DFT results

formula, symmetry, system, observed, functional, remark, IP [eV]
Sr3Ge2Se7, P21/c, (100) surface, -, r2SCAN+rVV10, -, 5.44
orthorhombic magnesium tetraboride (MgB₄), Pnma, (210) surface plane, -, r²SCAN, -, 4.32
triclinic BiSb₇F₄₀(1-11) slab, P-1, -, -, r2SCAN+rVV10, -, 10.83
cubic TiV₂O₇(100) slab, Pa-3, -, -, r²SCAN, -, 8.82
rhombohedral Y₆MoO₁₂(0001) slab, R-3, -, -, r2SCAN+rVV10, -, 6.13
rhombohedral CsSbTe₂(10-14) slab, R-3m, -, -, r2SCAN+rVV10, -, 4.12
olivine-type Mg₂SiSe₄(100) slab, -, -, -, r²SCAN, -, 6.31
AgZnGaTe3, Cm, (010) surface, -, r²SCAN, -, 5.33
gallium antimonide (GaSb), -, (110) surface plane, "ionisation energy = 4.76 eV (single crystal, (110) face, photoelectric threshold)", r2SCAN+rVV10, -, 4.68
monoclinic calcium tellurite (CaTeO₃), P2₁, (100) surface plane, -, r²SCAN, -, 6.02
tetragonal HoAgTe₂(001) slab, P-42₁m, -, -, r2SCAN+rVV10, 4f levels left out, 5.37
delafossite SmCuO₂(01-12) slab, -, -, -, r²SCAN, 4f levels left out, 4.46
La2Hg3O6, R-3c, (01-12) surface, -, r²SCAN, -, 5.96
orthorhombic LiSrBS₃(001) slab, Pnma, -, -, r²SCAN, -, 5.63
monoclinic BaMg₂S₃(100) slab, C2/m, -, -, r2SCAN+rVV10, -, 4.69
Cd2Sn2As3P, C2, (001) surface, -, r2SCAN+rVV10, -, 4.84
rhombohedral Li₂BaMg₂Si₂(10-11) slab, R-3m, -, -, r2SCAN+rVV10, -, 2.62
tetragonal AgIn₂AsSe₂(001) slab, I-4m2, -, -, r2SCAN+rVV10, -, 5.34
monoclinic TlB₁₅As₈P₈(10-1) slab, C2, -, -, r²SCAN, -, 5.04
paraguanajuatite (bismuth(III) selenide), -, (0001) surface plane, -, r²SCAN, -, 6.05
rhombohedral Cd₂Al₂O₅(11-20) slab, R3m, -, -, r²SCAN, -, 5.84
rhombohedral Ba₃Sb₂O₈(10-11) slab, R-3m, -, -, r²SCAN, -, 4.83
beta-VTeO₄(100) slab, -, -, -, r²SCAN, -, 5.95
anatase-type zirconium dioxide(101) slab, -, -, -, r²SCAN, -, 7.45